First-principles data

crystal & space group & system & functional & remark & result \\
\hline
O interstitial in amorphous In-Ga-Zn-O (In:Ga:Zn = 1:3:2) & - & mean over sites, E$_F$ = E$_{CBM}$, vs. ½O$_2$ & DD-PBE0 & a learned potential made the glass; not checked against measurements, and a related check on crystals missed & formation energy (charge 0) 1.01 eV; formation energy (charge -2) -2.52 eV \\
bare (100)-oriented Si$_{0.5}$Ge$_{0.5}$ surface reconstructed into a p(2×2) pattern of tilted dimers & - & reaction PCl3 → PCl2* + Cl*, 1.22 nm² supercell, gas pressure 10 Pa & transition-state theory on rev-vdW-DF2//r2SCAN+rVV10 & this method missed its lab check on sticking probabilities; an upper limit; no saddle was found; one random arrangement of the alloy & log10 of the reaction probability per collision (250 °C) 0.0 \\
free-standing ZrO$_2$ slab (parent phase: monoclinic P21/c, orientation: (010), cation layers: 6) & - & after adsorption of 1 HF per 27 Å² on each of the two surfaces & r2SCAN+rVV10 & not checked against measurements & surface stress along the cell's 5.13 Å edge (positive if tensile) 0.88 N/m; surface stress perpendicular to the cell's 5.13 Å edge (positive if tensile) 1.68 N/m; magnitude of the shear surface stress along the cell's 5.13 Å edge 1.40 N/m \\
Rh on Ni's site in amorphous Ni55W45 & - & mean over sites & PBEsol on r2SCAN geometries & not checked against measurements; a learned potential made the glass; sites were chosen for an easy hop of the host's atom & binding energy to a neighbouring Ni vacancy (positive if they attract) 0.05 eV \\
polar o-ZrO$_2$ with 9.38% of the cations replaced by Ni and 4.69% of the O sites left vacant as compensation & - & stress-free, one Zr$_{29}$Ni$_3$O$_{61}$ SQS, homogeneous ferroelectric reversal, oxygen shifting across the cation planes via the Pbcm phase & DFT (r2SCAN) & the same calculation in r2SCAN+rVV10 missed its lab check; real films switch at far lower fields & intrinsic coercive field from the path's steepest slope (forward) 15.5 MV/cm; intrinsic coercive field from the path's steepest slope (backward) 11.4 MV/cm \\
bare W(110) & - & Al atom (in C2H6Al; bonded to 2 C, and to 4 W of the surface) of the adsorbed product of the step AlMe3 → AlMe2* + Me*, coverage 0.88 per nm² & r2SCAN ΔSCF on r2SCAN+rVV10 geometries & its lab check passed, but had no case like this; its calibration, in a metal, may not carry over; the product may have lower forms & core-level Al 2p3/2 binding energy (from the Fermi level, calibrated to one measured line) 72.17 eV \\
Si(111):CH$_3$ (one CH$_3$ bound to each first-layer Si) & - & etch step (*Si)3Si(CH3) + HF(g) → (*Si)2SiF(CH3) + *SiH (HF breaking the Si-Si back bond), supercell cross-section 1.15 nm² & HSE06-D3(BJ)//r2SCAN+rVV10 with a ωB97M-V cluster correction & not checked against measurements & adsorption energy before reaction (negative if bound) -0.12 eV; reaction energy (from the separated reactants to the product) 0.08 eV \\
β-Si3N4(0001) with 6.0 NH2 and 6.0 NH per nm² & - & etch step (*N)2(*NH)Si(OH) + HF(g) + H2O(g) → (*N)2(*NH)SiF + H2O(g) + H2O(g) (HF replacing OH, with H2O as the proton's relay), 1.50 nm² cell & rev-vdW-DF2//r2SCAN+rVV10 & r2SCAN+rVV10 missed its lab check on barriers; a higher saddle may lie on the way & activation barrier (from the adsorbed state) 1.61 eV; transition-state energy (relative to the separated reactants) 0.34 eV; reverse barrier (from the adsorbed products) 1.49 eV \\
gas-phase dissociation AlCl3(NMe3)⁺ (in loosely held pieces) → AlCl3 + NMe3⁺ & - & - & ωB97M-V//ωB97X-D3(BJ) & not checked against measurements & dissociation energy at 0 K 0.29 eV \\
K + Co system (two neutral atoms in free space) & - & lowest electronic state found, unrestricted calculation & scalar-relativistic r2SCAN & - & net number of unpaired spins (0.2 Å apart) 2; net number of unpaired spins (0.25 Å apart) 2; net number of unpaired spins (0.3 Å apart) 2; net number of unpaired spins (0.35 Å apart) 2; net number of unpaired spins (0.4 Å apart) 2; net number of unpaired spins (0.45 Å apart) 2 \\
reaction C2* → 2 C* on Mo(110) precovered with 10.7 O per nm² & - & cell cross-section 1.12 nm^2 & rev-vdW-DF2 & the layer has a lower arrangement that the search missed; the layer rearranges into a higher form than its reference, and a lower one may exist & C-C distance in the transition state (breaking bond) 1.96 Å; magnitude of the transition state's imaginary frequency (rigid slab) 303 cm-1; net Bader charge on the adsorbate in the transition state -1.97 e; zero-point correction to the forward barrier -0.06 eV \\
Ge(100)-(2×1):H,OH with one of each on every dimer and all OH along the same edge of the row & - & N atom (in C9H24HfN3; bonded to 2 C and Hf; one of 3 alike) of the adsorbed product of the step O-H* + Hf(NEtMe)4 → O-Hf(NEtMe)3* + HNEtMe, areal coverage of 0.78 per square nanometer & r2SCAN+rVV10 & the product may have lower forms & bond length N-C 1.45 Å; bond length N-Hf 2.03 Å; height above the adsorbate-free surface's top heavy atom 2.1 Å \\
O_i in amorphous InGaZnO$_4$ with a low mass density of 4.75 g/cm³ & - & charge -1, with O bonded to Ga at 1.90 Å, Zn at 2.02 Å, In at 2.19 Å & DFT (r2SCAN) & a learned potential made the glass & Bader charge of that O -1.01 e \\
p(2×2)-O/Ir(111) (0.25 ML, fcc hollow) & - & N atom (bonded to N, and to Ir of the surface) of intact adsorbed N2O, areal coverage of 0.98 per square nanometer & PBEsol ΔSCF on r2SCAN+rVV10 geometries & not checked against measurements; at best metastable, as a reacted form is lower & core-level N 1s binding-energy shift (relative to N bonded to N in gaseous N2O, after adding the adsorbate-free surface's work function) -2.09 eV \\
TS for inward diffusion of O at Ru(0001) & - & the most weakly bound atom of an adsorbed layer of 5.2 O atoms/nm² (3 per cell), with the others left on the surface, between its most stable site up to 2.15 Å deep and that 2.15 to 4.3 Å deep & rev-vdW-DF2 & - & height of O above the clean surface's top atoms -2.03 Å; distance from O to the nearest Ru 1.86 Å; distance from O to the nearest other O of the layer 3.61 Å; Bader charge of O -0.92 e \\
CsCl-type RuAl(110) under a thin melt-quenched SiO2 layer & - & layer of 39 atoms per nm², mean of 2 samples, 101 Å² surface cell & r2SCAN + Boltzmann transport & this method missed its lab check on pure metals; a learned potential made the layer & diffuseness 1 - p of electron scattering (share of drift momentum lost, 0 if specular) 0.720; added resistivity times thickness per surface of a thick film (averaged over current directions) 7.85 μΩ cm nm; added resistivity times thickness per surface of a thick film (current along [001]) 4.34 μΩ cm nm; added resistivity times thickness per surface of a thick film (current along [1-10]) 11.37 μΩ cm nm \\
reaction BiI$_3$⁺(g, rearranged) → BiI$_2$⁺(g) + I(g) & - & - & ωB97M-V//ωB97X-D3(BJ) & not checked against measurements & dissociation energy at 0 K 0.78 eV \\
HfN & Fm$\bar{3}$m & vacancy-mediated Co diffusion, Hf-site species + V_Hf pair, chemical-potential range cut off by elemental precipitation or spontaneous vacancies, stability against other compounds not imposed & DFT (r2SCAN) & this method missed its lab check; diffusion in real samples may be far faster & activation energy of diffusion with equilibrium vacancies (Hf-rich) 4.22 eV; activation energy of diffusion with equilibrium vacancies (N-rich) 3.34 eV \\
reaction AlH(OH)$_2$(g) + e⁻ → Al(OH)$_2$(g) + H⁻(g) & - & - & CCSD(T)//ωB97X-D3(BJ) & not checked against measurements & thermochemical threshold energy at 0 K 2.95 eV \\
c-CH(SiCl)CHCHCHCH on CoSi(100) with mixed Co/Si termination & - & - & rev-vdW-DF2 & - & shortest bond from adsorbate Cl to surface Co 2.50 Å; shortest bond from adsorbate Si to surface Co 2.27 Å; shortest bond from adsorbate Si to surface Si 2.64 Å; shortest bond from adsorbate C to surface Co 2.12 Å; Cl-Si bond length within the adsorbate 2.25 Å; Si-C bond length within the adsorbate 1.95 Å \\
Ruddlesden-Popper-type Sr$_4$Ti$_3$O$_{10}$ in which Ti is partly replaced by Al and Nb (1 and 1, respectively, per 2 formula units) & - & lowest arrangement found, stress-free, space group C2/m, the ideal Ruddlesden-Popper cell's axes a ≤ b & DFT (LDA) & the same calculation in PBEsol on the r2SCAN+rVV10 structure missed its lab check; its symmetry isn't settled & optical permittivity along a 5.30; optical permittivity along b 5.30; optical permittivity along c 5.07 \\
ZrN & Fm$\bar{3}$m & vacancy-mediated Si diffusion, Zr-site species + V_Zr pair, chemical-potential range cut off by elemental precipitation or spontaneous vacancies, stability against other compounds not imposed & DFT (r2SCAN) & this method missed its lab check; diffusion in real samples may be far faster & activation energy of diffusion with equilibrium vacancies (Zr-rich) 5.50 eV; activation energy of diffusion with equilibrium vacancies (N-rich) 3.28 eV \\
atomic P on the Si-terminated tetragonal MoSi2(112) surface & - & 1.2 P/nm², most stable site & RPBE on rescaled rev-vdW-DF2 geometries & the same calculation in rev-vdW-DF2 missed its lab check on pure metals & adsorption energy (P taken from gaseous PH3 minus 3/2 H2, negative if exothermic) -0.70 eV \\
gaseous YCl2(SH) & - & name: dichloro(sulfanyl)yttrium & ωB97X-D3(BJ) & - & Y-Cl distance (center to ligand) 2.437 Å; Y-S distance 2.522 Å; Cl-Y-Cl angle 124 degrees; smallest Cl-Y-S angle 117 degrees; largest Cl-Y-S angle 119 degrees \\
MoO$_2$(NH$_3$)* → MoO$_2$* + NH$_3$* on the Mo/N-terminated β-Mo$_2$N(001) surface & - & - & harmonic transition-state theory on r2SCAN+rVV10//rev-vdW-DF2 & the same calculation in rev-vdW-DF2 missed its lab check on barriers; the program warned about an electronic state & log10 of the backward rate constant in s⁻¹ (300 °C, per site at unit coverages) 6.4 \\
bare, unpassivated (110) RuAl & - & surface Ru atom (bonded to 6 Al and 4 Ru, and to C of the adsorbate; 0.1 Å above the adsorbate-free surface's top heavy atom; one of 2 alike) beside intact adsorbed thiophene, areal coverage of 1.00 per square nanometer & PBEsol ΔSCF on r2SCAN+rVV10 geometries & its lab check passed, but had no case like this; at best metastable, as a reacted form is lower & core-level Ru 3d5/2 binding-energy shift (relative to the substrate's own line) 0.14 eV \\
aqueous oxidation of the Si-H bond of Si(SiH3)(CH3)(OH)-H (a cluster model of silicon with carbon) by H2O2 & - & 3 more waters included explicitly, 1 mol dm⁻³ etchant, oxidation proceeds stepwise & r2SCAN-D4/SMD//B3LYP-D4 & this method missed its lab check; in ωB97M-V/SMD it lies below a neighboring minimum, so is no barrier from that side & Gibbs energy of the first transition state relative to the separated reactants (Si-O forms and 2 H transfers, 25 °C) 72.4 kJ/mol \\
loss of one H atom from adsorbed CH$_3$CH(CH$_3$)OH to the Cu(111) surface, leaving CH$_3$CH(CH$_3$)O* and H* & - & - & harmonic transition-state theory on r2SCAN+rVV10//rev-vdW-DF2 & the same calculation in rev-vdW-DF2 missed its lab check on barriers & log10 of the forward rate constant in s⁻¹ (200 °C) 3.8; log10 of the forward rate constant in s⁻¹ (300 °C) 5.4; log10 of the forward rate constant in s⁻¹ (400 °C) 6.5; log10 of the backward rate constant in s⁻¹ (300 °C, per site at unit coverages) 1.7; log10 of the reaction probability per collision from the gas (300 °C) -4.8 \\
monolayer MoS2 & - & etch step F2(g) → 2 F (together on 1 S) (F2 breaking its F-F bond), 1.40 nm^2 surface supercell & HSE06-D3(BJ)//r2SCAN+rVV10 & not checked against measurements & reaction energy (from the separated reactants to the product) -1.69 eV \\
amorphous InZnO_x (In/Zn = 1/5) & - & O atom (bonded to 2 In and 2 Zn; 3.08 Å from the defect) at an O vacancy (charge 0; the missing O was bonded to 4 Zn; nearest metals Zn at 1.5 Å, Zn at 1.8 Å, Zn at 2.0 Å, Zn at 2.4 Å and Zn at 3.2 Å) & DFT (r2SCAN) & not checked against measurements; a learned potential made the glass; with the core hole its sign may differ & initial-state O 1s binding-energy shift (relative to its element's mean in the defect-free film) -0.06 eV; initial-state O 1s binding-energy shift (relative to the same atom without the defect) -0.03 eV \\
Ru(EtCp)2 adsorbed on bare α-Al2O3(0001) & - & adsorbed as the whole molecule, 0.73 per square nanometre & r2SCAN+rVV10 & - & net Bader charge on the adsorbate 0.04 e; vacuum level shift on adsorption -1.10 eV \\
substrate-free TiO$_2$ film (tetragonal rutile, P42/mnm) with (110) orientation and 4 layers of cations & - & 2×1 supercell, 2 × (O adsorbed as peroxide) per 38 Å² cell on each surface & HSE06 on r2SCAN+rVV10 geometries & not checked against measurements; the k-mesh can miss a band edge & ionisation energy (mean of both faces) 8.82 eV; electron affinity (mean of both faces) 5.10 eV; computed band gap (counting any surface states) 3.72 eV \\